Computed values

When gaseous MoO2Cl2(thf) (name: dichlorodioxo(tetrahydrofuran)molybdenum) is calculated with G0W0@ωB97X-D3(BJ)//ωB97X-D3(BJ) (remark: not checked against measurements), the vertical ionization energy from occupied level 25 (counted from the HOMO, degenerate levels as one) is 25.4 eV, the vertical ionization energy from occupied level 26 (counted from the HOMO, degenerate levels as one) is 28.4 eV and the vertical ionization energy from occupied level 27 (counted from the HOMO, degenerate levels as one) is 33.0 eV.
When a free-standing 0.48 nm diameter [110] nanowire of Mo2N [I41/amd] (9 atoms per repeat, as Mo6N3, 300 K, current along the wire) is calculated with PBEsol on rescaled r2SCAN geometries (remark: not checked against measurements; partly reconstructed from the ideal cut; functionals differ widely on its moments), the ballistic Landauer conductance is 1.01 G₀, the ballistic electrical conductance divided by cross-section area is 0.442 ×10¹⁵ S/m², the ballistic conductance per area normalized to the bulk value is 0.473 and the conductivity ratio σ/σ<sub>bulk</sub> assuming equal, constant relaxation times is 0.333.
When a surface N atom (bonded to 3 Al, and to N of the adsorbate; 0.1 Å below the adsorbate-free surface's top heavy atom) beside intact adsorbed N2O on clean (10-10)-oriented AlN surface (surface coverage 1.08 nm⁻²) is calculated with r2SCAN+rVV10, the shortest N–Al bond length is 1.89 Å, the maximum N–Al bond length is 1.90 Å and the N–N bond distance to the adsorbed species is 1.44 Å.
When the band of the symmetric Ru-C stretch of CH bonded to two C and Ru (one mode per cell) at the reacting site before the step O-Ru(C5H5)* + H2O + H2O → O-Ru(OH)* + CpH + H2O (earlier: RuCp2 binds at O-H and loses Cp as CpH) on (101) surface of α-cristobalite SiO<sub>2</sub> with 4.9 Q³ silanols/nm² (cell area 1.6 nm²) is calculated with DFT (PBEsol) (remark: not checked against measurements; less sure, as it couples to atoms that were held; rough, from few k-points), the IR band intensity per simulation cell (sum over both field directions parallel to the surface) is 7.9 km/mol.
We ran LAK ΔSCF on r2SCAN geometries on an In atom (with a share of the trapped electrons; neighbours O at 2.11, 2.12 and 2.12 Å; nearest metal In at 2.70 Å; 3.25 Å from the defect) at interstitial H (charge -1; as a hydroxyl; nearest metals Ga at 2.4 Å, Ga at 2.5 Å, In at 2.6 Å, Ga at 2.8 Å and In at 3.2 Å) in a-InGaZnO (In:Ga:Zn = 2:3:1) (remark: not checked against measurements; a learned potential made the glass; the structure isn't a minimum in HSE06; metals trap two of the electrons, and in HSE06 such forms are almost never as stable as charge +1; without the cell's charged background, about 0.2 eV higher per unit of positive charge) and found that its In 3d core-level binding energy shift relative to the In average in the defect-free film is -0.32 eV.
We ran DD-PBE0 on HSE06 geometries on a P<sub>Si</sub>-F<sub>O</sub> pair in sinoite (Si<sub>2</sub>N<sub>2</sub>O) (charge +1, spin 1/2, about C1 symmetry, nucleus: N with 1 P at 1.64 Å and 2 Si at 1.76 to 1.77 Å, 1.64 Å from the atom with the most spin) and found that its isotropic ¹⁴N hfcc is 15.6 MHz, its ¹⁴N anisotropic hyperfine constant b (A∥ = a + 2b) is 5.66 MHz, its ¹⁴N nuclear quadrupole coupling constant is -2.74 MHz and its spin density integrated over the atom's Voronoi cell is 0.098 electrons.
We ran HSE06-D3(BJ)//r2SCAN+rVV10 on the reaction Al(CH3)2* + H* → AlCH3* + CH4(g) (elimination from an adsorbed fragment; the group's CH3 leaves with the other site's H) at two bonded surface atoms (In-H and N-Al(CH3)2) on otherwise adsorbate-free InN(10-10) surface (1.61 nm² surface cell) (remark: not checked against measurements; the initial surface has a lower form; the surface rearranged as it relaxed) and found that its energy change of reaction, final state = separated products is 0.28 eV.
When a gain peak (mostly the symmetric stretch of H bonded to Hf and Si) in the infrared difference spectrum (after less before, reacting groups only, field normal to the surface, 20 cm-1 line width) of the step O-H* + SiH3(NSi2H6) → O-SiH3* + disilazane on hydroxylated (-111) surface of monoclinic HfO<sub>2</sub> with 2.3 terminal OH/nm² and 2.3 bridging OH/nm² (cell area 1.3 nm²) is calculated with r2SCAN+rVV10 (remark: such values missed their lab check in r2SCAN+rVV10; the product may have lower forms), the harmonic wavenumber is 1324 1/cm.
When InAs [F-43m] (stretched along [210], otherwise unconstrained) is calculated with DFT (r2SCAN), the lateral strain ε<sub>lat</sub> normal to the plane containing the load axis and [001] at 15% longitudinal tensile strain is -0.6 %, the lateral strain ε<sub>lat</sub> normal to the plane containing the load axis and [001] at 17.5% longitudinal tensile strain is -0.3 %, the lateral strain ε<sub>lat</sub> normal to the plane containing the load axis and [001] at 20% longitudinal tensile strain is 0.0 %, the lateral strain ε<sub>lat</sub> normal to the plane containing the load axis and [001] at 22.5% longitudinal tensile strain is 0.3 %, the lateral strain ε<sub>lat</sub> normal to the plane containing the load axis and [001] at 24% longitudinal tensile strain is 0.6 % and the lateral strain ε<sub>lat</sub> normal to the plane containing the load axis and [001] at 25% longitudinal tensile strain is 0.7 %.
We ran RPBE ΔSCF on r2SCAN+rVV10 geometries on a surface O atom (bonded to Ir, and to Ta of the adsorbate; 0.7 Å above the adsorbate-free surface's top heavy atom) beside intact adsorbed TaF5 on Ir(111), with a quarter layer of O in fcc hollows (2×2) (coverage 0.98 per nm²) (remark: its lab check passed, but had no case like this; a bond of the surface opens) and found that its O 1s binding energy (referenced to the Fermi level, calibrated to one measured line) is 529.24 eV.
We ran r2SCAN molecular dynamics on the recoil ejection of CuI from the surface of (111) surface of copper, initially bare, with 6.1 iodine atoms added per square nanometer (5.973 eV outward recoil normal to the surface applied to all of CuI including shared ligands, one trajectory, 9 Cu-Cu and 2 I-Cu bonds to the surface, Cu 2.22 Å below the highest atom, A = 0.66 nm², T = 0 K) and found that its rise in potential energy 23.03 fs into the simulation is 0.58 eV, its rise in potential energy 46.46 fs into the simulation is 1.24 eV, its rise in potential energy 66.68 fs into the simulation is 1.74 eV, its rise in potential energy 92.21 fs into the simulation is 2.40 eV, its rise in potential energy 125.94 fs into the simulation is 3.10 eV and its rise in potential energy 153.1 fs into the simulation is 3.42 eV.
When perovskite BaTiO3 with 1 Y for Ba and 1 Al for Ti in 8 formula units (one quasi-random cell, stress-free, space group Cm, pseudocubic axes a ≤ b ≤ c) is calculated with DFT (PBEsol) (remark: the same calculation in r2SCAN+rVV10 missed its lab check; the cell is polar, so this may be a frozen ferroelectric's response), the frequency of the soft mode polarized along a is 64 1/cm, the soft-mode frequency along the b axis is 64 1/cm, the polar soft-mode frequency ω<sub>SM</sub> along c is 79 1/cm, the a-axis soft-mode contribution normalized to the a-axis ionic dielectric constant is 0.22, the soft-mode fraction of the ionic dielectric constant along b is 0.22 and the relative contribution of the soft mode to the lattice dielectric constant along c is 0.14.
We ran DFT (PBEsol) on the band of the bend of OH bonded to Ga (mixed with the bend of OH bonded to two Zn; one mode per cell) at the reacting site before the step O-SiH3* + H2O → O-SiH2(OH)* + H2 (earlier: SiH3(NiPr2) binds at O-H and loses NiPr2 as HNiPr2) on amorphous InGaZnO<sub>4</sub> surface model (OH coverage = 6.9 nm⁻²) (cell area 1.2 nm²) (remark: not checked against measurements; one small patch, and a learned potential made the glass; rough, from few k-points) and found that its IR band intensity per simulation cell (sum over both field directions parallel to the surface) is 110 km/mol.
We ran r2SCAN ΔSCF on r2SCAN+rVV10 geometries on a Cl atom (bonded to Ta; Cl-Ta 2.26 Å; one of 2 alike) of intact adsorbed TaCl5 on Mo(110)-(2×1) with 0.5 ML of O in threefold hollow sites (surface coverage 0.89 nm⁻²) (remark: not checked against measurements; at best metastable, as a reacted form is lower) and found that its ΔE<sub>B</sub>(Cl 2p3/2) + Φ(adsorbate-free surface), relative to the average over 5 Cl bonded to Ta in gaseous TaCl<sub>5</sub> is -1.96 eV, its initial-state part of the Cl 2p3/2 shift (relative to Cl bonded to Ta in gaseous TaCl5, a mean over 5 such atoms, after adding the adsorbate-free surface's work function) is 0.36 eV and its final-state (screening) part of the Cl 2p3/2 shift (relative to Cl bonded to Ta in gaseous TaCl5, a mean over 5 such atoms, after adding the adsorbate-free surface's work function) is -2.32 eV.
We ran ωB97M-V//r2SCAN+rVV10 on the reaction O-Ti(OiPr)3* → O-Ti(OH)(OiPr)2* + MeCH=CH2 (alkene elimination; following O-H* + Ti(OiPr)4 → O-Ti(OiPr)3* + iPrOH; the grafted Ti is bonded to one O and one OH of the surface) on hydroxylated anatase TiO<sub>2</sub>(001) (4.7 terminal OH nm⁻²) (1.28 nm² surface cell) (remark: not checked against measurements; the forward barrier counts from a state in which a bond has already changed) and found that its E<sub>a</sub> from an intermediate is 2.11 eV and its reverse activation barrier measured from the adsorbed final state is 1.31 eV.
When the reaction CC(O)CHC(CF)O* → CC(O)CHC(C)O* + F* on Al/Cu-terminated η2-CuAl(001) (axes b < c < a) is calculated with optB88-vdW//rev-vdW-DF2 (remark: not checked against measurements; the surface itself rearranges), the reaction energy with each species adsorbed separately is -2.17 eV.
We ran r2SCAN on r2SCAN+rVV10 geometries on a surface Ga atom (bonded to 3 N, and to O of the adsorbate; level with the adsorbate-free surface's top heavy atom) beside intact adsorbed iPrOH on clean (10-10)-oriented GaN surface (surface coverage 1.01 nm⁻²) (remark: at best metastable, as a reacted form is lower) and found that its Ga Bader charge (ground state) is 1.65 e and its QTAIM charge of Ga in the presence of the core hole, including the hole's charge is 1.98 e.
We ran harmonic transition-state theory on r2SCAN+rVV10//rev-vdW-DF2 on the reaction Ti(NH3)CpCl* → TiCpCl* + NH3* on N/Ti-terminated TiN(100) (remark: the same calculation in rev-vdW-DF2 missed its lab check on barriers) and found that its base-10 logarithm of the forward reaction rate constant in s⁻¹ at 200 °C is 12.2, its base-10 logarithm of the forward reaction rate constant in s⁻¹ at 300 °C is 12.4, its base-10 logarithm of the forward reaction rate constant in s⁻¹ at 400 °C is 12.5 and its log10 k<sub>b</sub> (s⁻¹ per site, unit coverages) at 300 °C is 10.2.
We ran TASK on near-interface V_Ga, fully strained (pseudomorphic) Al<sub>0.25</sub>Ga<sub>0.75</sub>N on GaN(0001) (GaN (000-1) N-face against Al<sub>0.25</sub>Ga<sub>0.75</sub>N, interface 2, 1.0 Å into Al<sub>0.25</sub>Ga<sub>0.75</sub>N, site bonded to 4 N) (remark: one site in one model; the defect moves or rebonds away from this site; not converged with the cell's size; the same calculation in HSE06 missed its lab check) and found that its U_eff = E(q+1) + E(q−1) − 2E(q) at q = +3 is 1.02 eV.
When Bi<sub>Si</sub> in WSi<sub>2</sub> [I4/mmm] (Δμ<sub>i</sub> ≤ 0 and vacancy E<sub>f</sub> ≥ 0 as the only bounds on the rich limits, no limits from other compounds) is calculated with DFT (r2SCAN) (remark: not checked against measurements; may not be converged with the cell's size), the dissolution energy of Bi from bulk Bi (W-rich) is 4.24 eV and the dissolution energy of Bi from bulk Bi (Si-rich) is 4.71 eV.
We ran DFT (r2SCAN) on a Ga atom (bonded to 4 O; 3.51 Å from the defect) at an O vacancy (charge 0; the missing O was bonded to 1 In and 2 Ga; nearest metals Ga at 1.4 Å, In at 1.7 Å, Ga at 2.6 Å, Ga at 3.5 Å and Ga at 3.5 Å) in amorphous In-Ga-O with In:Ga = 1:5 (remark: not checked against measurements; a learned potential made the glass; includes a lasting rearrangement of the glass; with the core hole its sign may differ) and found that its Ga 1s binding energy shift without final-state effects, relative to the Ga average in the defect-free film is -0.32 eV and its initial-state contribution to the Ga 1s binding energy shift, referenced to the same atom with no defect present is -0.45 eV.
When an O atom (bonded to 1 Ga and 2 Zn at 1.79 to 1.95 Å) in amorphous Ga-Zn-O with Ga:Zn = 1:5 (pristine structure from quench run 7) is calculated with LAK on r2SCAN geometries (remark: such values missed their lab check; a learned potential made the glass; the sign means little, as η is near 1), the ¹⁷O QCC (C_Q) is -3.52 MHz.
When a V<sub>B</sub>-Si<sub>B</sub> pair in c-BN (charge 0, Cs symmetry, atom: the defect's Si, with 4 N as neighbours) is calculated with DFT (r2SCAN), the largest wavenumber from the one-atom partial Hessian (rest of the lattice frozen) is 740 1/cm, the middle principal Einstein frequency of the atom with the rest of the lattice held fixed is 674 1/cm and the lowest principal Einstein frequency of the atom with the rest of the lattice held fixed is 613 1/cm.
When H at an interstitial site in amorphous In-Sn-Zn oxide (In:Sn:Zn = 4:1:1 at. ratio) (150-atom supercell, sample 6, E<sub>F</sub> at the CBM, referenced to ½H<sub>2</sub>) is calculated with DFT (r2SCAN) (remark: a learned potential made the glass; not checked against measurements; the trap may ionise in a larger cell), the lowest formation energy over all sites for a hydroxyl next to two trapped electrons at charge -1 is 0.55 eV.
When a Ta<sub>Zr</sub>-Sr<sub>Zr</sub> pair in monoclinic ZrO<sub>2</sub> (charge -2, spin 1/2, about C1 symmetry, nucleus: Sr with 7 O at 2.29 to 2.48 Å, part of the defect, 3.36 Å from the atom with the most spin) is calculated with r2SCAN on HSE06 geometries (remark: the isotropic part lacks core polarization), the a<sub>iso</sub>(⁸⁷Sr) is 0.16 MHz and the axial hyperfine constant b(⁸⁷Sr) (with A∥ = a + 2b) is -0.12 MHz.
We ran DFT (r2SCAN) on P on C's site next to P on Si's site in 4H-SiC [P63mc] (on the hexagonal site of C and the quasi-cubic site of Si, net spin 0 μB at charge +2 and 1 μB at charge +1) (remark: one charge is never the lowest (negative U); the pair isn't bound at some charges; from an extrapolated curve; such values missed their lab check) and found that its ΔE<sub>rel</sub> at q = +1, initial geometry q = +2 is 0.47 eV and its HR factor, q = +1, starting at the q = +2 geometry is 10.
When O vacancy in the vicinity of the a-SiO<sub>2</sub>/a-La<sub>2</sub>O<sub>3</sub> interface (distance from interface 1 into the amorphous SiO<sub>2</sub>: 0.3 Å) is calculated with HISS (remark: one site in one model; a metastable level in HSE06; the same calculation in HSE06 missed its lab check), the (+2/+1) charge transition level above the VBM of amorphous La<sub>2</sub>O<sub>3</sub> is 3.18 eV and the (+1/0) charge transition level above the VBM of amorphous La<sub>2</sub>O<sub>3</sub> is 2.69 eV.
When Tc<sub>Si</sub> in beta-Si<sub>3</sub>N<sub>4</sub> (total spin moment of 0 μB in the -1 charge state and 1 μB in the -2 charge state) is calculated with hybrid DFT (HSE06), the (-2/-1) defect level above the top of the valence band is 4.71 eV and the (-2/-1) defect level below the bottom of the conduction band is 1.06 eV.
When an O atom (bonded to 1 In and 2 Ga; 3.87 Å from the defect) at an O vacancy (charge +2; the missing O was bonded to 3 Ga; nearest metals Ga at 2.4 Å, Ga at 2.7 Å, Ga at 2.9 Å, Ga at 3.3 Å and Ga at 3.5 Å) in a-InGaZnO (In:Ga:Zn = 1:4:1) is calculated with HSE06 on r2SCAN geometries (remark: such values missed their lab check; a learned potential made the glass), the ¹⁷O QCC (C_Q) is 3.39 MHz.
We ran r2SCAN + harmonic transition-state theory on a Si dangling bond (backed by two Si and one Ge) near the interface of HfO2/SiO2 on Si0.75Ge0.25(001) strained to Si (0.4 Å into the Si0.75Ge0.25 from interface 1, the upper (001) face of Si0.75Ge0.25 against SiO2, total charge 0, reaction: Si• + NH3 → Si-NH2 + H) (remark: one path at one site in one model; the bonds that change differ from those named; the released atom ends up bonded, not free; only H's modes are counted; no tunnelling; not checked against measurements) and found that its k<sub>H</sub>/k<sub>D</sub> for the forward reaction at 125 °C is 8.3 and its k<sub>H</sub>/k<sub>D</sub> for the forward reaction at 400 °C is 3.3.
When an O vacancy with added S near the interface of amorphous Al2O3 on amorphous InGaZnO4 (2.4 Å into the amorphous InGaZnO4 from interface 1) is calculated with hybrid DFT (HSE06) (remark: one site in one model; a metastable level; the glass itself may hold the carrier; the passivant doesn't stay bonded at the defect; includes a wider rearrangement of the stack; this method missed its lab check), the (+5/+4) charge transition level above the VBM of amorphous InGaZnO<sub>4</sub> is 1.81 eV.
When a V<sub>O</sub>-N<sub>O</sub> pair in ZrSiO<sub>4</sub> [I4<sub>1</sub>/amd] (charge 0, spin 1/2, about Cs symmetry, nucleus: Zr with 1 N at 2.11 Å and 7 O at 2.14 to 2.34 Å, 3.55 Å from the atom with the most spin) is calculated with DD-PBE0 on HSE06 geometries (remark: this charge is never the stable one), the ⁹¹Zr quadrupole coupling constant C<sub>Q</sub> is -31.8 MHz and the spin density integrated over the atom's Voronoi cell is 0.025 electrons.